- orthorhombic SrYAgSSe2 (Cmcm, orthorhombic), (110) surface, slab thickness = 11.8 Å: HSE03 calculated smallest direct gap 2.503 eV
- tetragonal YRh2Zn2 (P4/mbm, tetragonal): r2SCAN+D3(BJ)-ATM volume 16 Å³ per atom
- MgV2HfO6 (R3), Sb substituting for Hf, 1 in 4: HSE06 (remark: doubtful: it includes the strain energy of another functional's geometry) substitution energy 7.4 eV
- monoclinic BiIn2GaS6 (P2_1/m, monoclinic), (010) surface, slab thickness = 7.6 Å: HISS+SOC ionization potential 7.4 eV
- monoclinic In4Al2N5As (Cm, monoclinic), neutral indium vacancy (V(In)) (site 1 of 4), cell size N_atoms = 36: optB88-vdW density of states within about 0.4 eV of the Fermi level 0.197 states/eV per atom
- CuInSiTe4 (I-4), Cd substituting for In, 1 in 5: r2SCAN+SOC (remark: doubtful: it includes the strain energy of another functional's geometry) substitution energy 0.4 eV
- orthorhombic CrAsSe (Pca2_1, orthorhombic), neutral chromium vacancy (V(Cr)), cell size N_atoms = 24: r²SCAN net spin moment of the cell 18 μB, largest spin moment on one atom 3.084 μB
- Ti2RuPtBi2 (I-42d): MACE-MPA-0 (machine-learned potential) elastic constant C44 18.50 GPa, highest zone-centre vibration of the computed cell 204.1 cm⁻¹, Poisson's ratio (Hill average) 0.420, longitudinal speed of sound in a polycrystal 3.682 km/s, transverse speed of sound in a polycrystal 1.364 km/s, elastic Debye temperature 167.0 K
- Al6P5As (C222), Cd substituting for Al (next to 1 As and 3 P), 1 in 24: HSE06 calculated widest gap near the Fermi level 2.003 eV, calculated gap between filled and empty levels 0.000 eV
- In2GaAl2As5 (Imm2), neutral Al-on-As antisite (site 1 of 5), 30-atom cell: HSE06 calculated widest gap near the Fermi level 0.390 eV, calculated gap between filled and empty levels 0.000 eV, net spin moment of the cell 2 μB, largest spin moment on one atom 0.289 μB
- gamma-Ti3O5, beryllium substitutional on oxygen (Be(O)) (site 1 of 3), 1 out of 20: r²SCAN lattice constant a 10.03 Å, lattice constant b 5.097 Å, lattice constant c 7.090 Å, change in volume per atom -0.139 %
- Zr2Ni4InGa (P-3m1), (10-10) surface, 10.8 Å film: vdW-DF2 density of states within about 0.2 eV of the Fermi level 0.745 states/eV per atom
- MnPd10 (C2/m), (100) surface, 13.4 Å film: HSE06 work function 4.8 eV
- tetragonal CaAgZnSi2 (I-4m2, tetragonal), cadmium substitutional on silver (Cd(Ag)), 1 out of 5: LDA density of states within about 0.4 eV of the Fermi level 0.191 states/eV per atom
- cubic ZrIn6 (Fm-3m, cubic), neutral indium-on-zirconium antisite defect (In(Zr)), cell size N_atoms = 28: HSE06 density of states within about 0.4 eV of the Fermi level 0.434 states/eV per atom
- tetragonal MgWRh2 (P4/mmm, tetragonal), (110) surface, slab thickness = 10.1 Å: PBEsol surface energy 2.2 J/m²
- LiIrSn4 (Fmmm): LDA density of states within about 0.4 eV of the Fermi level 0.245 states/eV per atom
- hexagonal Sr2PdCuAs2 (P-6m2, hexagonal), barium substitutional on strontium (Ba(Sr)), 1 out of 8: HSE06 substitution energy 0.1 eV
- tetragonal Y4HfN5 (I4/m, tetragonal), sulfur substitutional on nitrogen (S(N)) (next to 2 Hf and 4 Y), 1 out of 15: BEEF-vdW substitution energy 0.7 eV
- Sc2ZrGa2 (P4/mbm), (101) surface, 12.3 Å film: HISS calculated band gap 0.0 eV
- cubic ZrCoNiZn (F-43m, cubic), (110) surface, slab thickness = 8.5 Å: PBEsol surface energy 1.9 J/m²
- orthorhombic Y6Rh5Pd (Cmmm, orthorhombic), neutral palladium-on-rhodium antisite defect (Pd(Rh)) (site 2 of 3), 36-atom host supercell, chemical potentials taken from the elemental phases: r²SCAN formation energy -0.1 eV
- CdI2-type ZrTe2, lead substitutional on zirconium (Pb(Zr)), 1 out of 9: optB88-vdW density of states within about 0.4 eV of the Fermi level 0.381 states/eV per atom
- CuSiO3 (Pmma), Pt substituting for Cu, 1 in 6: r²SCAN (remark: not the ground state) net spin moment of the cell 5 μB, largest spin moment on one atom 0.724 μB
- tetragonal FeNi5Ga2 (I4/mmm, tetragonal): PBEsol (remark: without LO-TO splitting) highest zone-center phonon frequency 272 cm⁻¹
- Si2GeSn (Pmm2), neutral Ge vacancy (next to 4 Si), 32-atom cell, from the pure elements: vdW-DF3-opt2 (remark: doubtful: it includes the strain energy of another functional's geometry) formation energy 2.6 eV
- tetragonal MgNiN (P4/mmm, tetragonal), (110) surface, slab thickness = 13.2 Å: LDA (remark: doubtful: it includes the strain energy of another functional's geometry) surface energy 1.0 J/m²
- Ga7AlTe2Se6 (P3m1), In substituting for Ga (site 3 of 7), 1 in 28: r2SCAN+D3(BJ) substitution energy 0.1 eV
- 4H-Ag, substitutional copper dopant (Cu(Ag)) (site 2 of 2), 1 out of 36: r2SCAN+SOC substitution energy 0.4 eV
- trigonal Ba3MnNb2O9 (P-3m1, trigonal), neutral oxygen vacancy (V(O)) (next to 1 Mn and 1 Nb), cell size N_atoms = 30: sX-LDA (remark: doubtful: the moment doesn't fit the electron count, so bands are partly filled on this k-mesh) calculated widest gap near the Fermi level 2.349 eV, calculated gap between filled and empty levels 0.000 eV, net spin moment of the cell 8.5 μB, largest spin moment on one atom 4.668 μB
- trigonal Ti2SnO6 (P-31m, trigonal): SevenNet-0 (machine-learned potential) lowest optical phonon at the zone centre (negative if imaginary) 69.25 cm⁻¹
- tetragonal Pt3Cu2Al10 (I4/mmm, tetragonal), neutral aluminum vacancy (V(Al)) (next to 6 Al, 2 Cu and 2 Pt), cell size N_atoms = 30: HSE06 density of states within about 0.4 eV of the Fermi level 0.315 states/eV per atom